{"compound": "TiSi2", "space_group": "No. 70", "system": "He_i, alternative low-energy interstitial position, He with 2 Ti and 1 Si neighbours, 1.34 Å from the nearest Si site of the perfect lattice", "method": "PBEsol on rescaled r2SCAN geometries", "remark": "not checked against measurements", "relative energy (above r2SCAN's most stable site, which has He next to 1 Ti and 2 Si, host Si displaced off the lattice sites; without zero-point energy) [eV]": -0.10}
{"compound": "TiAl3", "space_group": "No. 139", "system": "O_i, other low-energy O position, 1 Ti + 4 Al coordination, distance to nearest ideal Ti site 1.83 Å", "method": "RPBE on rescaled r2SCAN geometries", "remark": "not checked against measurements", "relative energy (above r2SCAN's most stable site, which has O next to 3 Al and 2 Ti; without zero-point energy) [eV]": 0.00}